First-principles data

Formula & Space group & Method & Result \\
\hline
CrZn$_2$ & No. 12 & DFT-r2SCAN & average Bader volume of Cr 13.0 Å^3; average Bader volume of Zn 14.8 Å^3 \\
C10H5IO3 & P-1 & r²SCAN+rVV10 & average Bader volume of C 9.2 Å^3; average Bader volume of H 6.0 Å^3; average Bader volume of O 16.6 Å^3; average Bader volume of I 41.8 Å^3 \\
Sc$_3$AgZn$_8$ & No. 160 & DFT-r2SCAN & average Bader volume of Sc 12.2 Å^3; average Bader volume of Ag 20.9 Å^3; average Bader volume of Zn 17.0 Å^3 \\
Cs2NaNiCl6 & P-3m1, trigonal & r²SCAN+U+rVV10 & average Bader volume of Cs 36.8 Å^3; average Bader volume of Na 8.2 Å^3; average Bader volume of Ni 9.5 Å^3; average Bader volume of Cl 30.1 Å^3 \\
BaIrSnGe & No. 129 & DFT-r2SCAN & average Bader volume of Ba 28.8 Å^3; average Bader volume of Ir 21.7 Å^3; average Bader volume of Sn 35.8 Å^3; average Bader volume of Ge 21.9 Å^3 \\
C$_{16}$H$_{13}$BrN$_2$O$_4$S & No. 2 & r²SCAN+rVV10 & average Bader volume of C 9.0 Å^3; average Bader volume of H 6.2 Å^3; average Bader volume of O 16.0 Å^3; average Bader volume of N 14.1 Å^3; average Bader volume of S 22.9 Å^3; average Bader volume of Br 32.9 Å^3 \\
Na2USe3 & C2/m, monoclinic & r²SCAN+rVV10 & average Bader volume of Na 9.6 Å^3; average Bader volume of U 20.7 Å^3; average Bader volume of Se 38.1 Å^3 \\
Mg$_4$Ni$_2$In$_3$ & No. 12 & DFT-r2SCAN & average Bader volume of Mg 7.2 Å^3; average Bader volume of Ni 24.9 Å^3; average Bader volume of In 31.0 Å^3 \\
Rb$_2$SnO$_2$ & No. 19 & DFT-r2SCAN & average Bader volume of Rb 27.7 Å^3; average Bader volume of Sn 31.3 Å^3; average Bader volume of O 17.8 Å^3 \\
Ra$_2$LaPtO$_6$ & No. 225 & DFT-r2SCAN & average Bader volume of Ra 26.4 Å^3; average Bader volume of La 17.1 Å^3; average Bader volume of Pt 11.6 Å^3; average Bader volume of O 13.5 Å^3 \\
Pd$_{12}$Cu$_6$Ga & No. 148 & DFT-r2SCAN & average Bader volume of Pd 15.3 Å^3; average Bader volume of Cu 11.4 Å^3; average Bader volume of Ga 11.5 Å^3 \\
Sc$_4$IrPd$_3$ & No. 123 & DFT-r2SCAN & average Bader volume of Sc 10.5 Å^3; average Bader volume of Ir 25.4 Å^3; average Bader volume of Pd 24.3 Å^3 \\
C$_{22}$H$_{18}$CoN$_2$O$_{10}$ & No. 2 & r²SCAN+rVV10 & average Bader volume of N 13.3 Å^3; average Bader volume of H 4.2 Å^3; average Bader volume of Co 9.5 Å^3; average Bader volume of C 8.9 Å^3; average Bader volume of O 16.2 Å^3 \\
SrCuPS4 & I-4 & r²SCAN+rVV10 & average Bader volume of Sr 19.9 Å^3; average Bader volume of Cu 13.7 Å^3; average Bader volume of P 11.6 Å^3; average Bader volume of S 29.6 Å^3 \\
Ca$_4$BiO(PO$_4$)$_3$ & No. 11 & DFT-r2SCAN & average Bader volume of Ca 11.9 Å^3; average Bader volume of Bi 18.1 Å^3; average Bader volume of P 2.8 Å^3; average Bader volume of O 14.9 Å^3 \\
Ba$_2$SrY$_2$Cu$_2$PtO$_{10}$ & No. 12 & r²SCAN+U & average Bader volume of Ba 22.9 Å^3; average Bader volume of Sr 16.1 Å^3; average Bader volume of Y 12.3 Å^3; average Bader volume of Cu 10.3 Å^3; average Bader volume of Pt 11.8 Å^3; average Bader volume of O 13.3 Å^3 \\